formula; space group; case; theory; remark; result
YIn2AlN4; I-4; -; r2SCAN; -; "crystal density 5.667 g/cm³; nearest-neighbor distance averaged over all atoms 2.020 angstrom; length of lattice vector a 4.892 angstrom; c-axis length 9.832 angstrom; average of the 4 shortest interatomic distances from the Y site 2.239 angstrom"
CdSnZn₂Te₄; #12; (010)-plane biaxial strain: +2%; PET-OMat-S (machine-learned potential); without LO-TO splitting; highest optical phonon frequency at Γ 132 cm⁻¹